compound	symmetry	case	method	theoretical smallest direct gap [eV]
Ga3N2P	P3m1	(11-20) surface, 10.2 Å film	HSE12	1.258
Zn₂CdS₂Se	R3m, #160	-	HSE06	1.748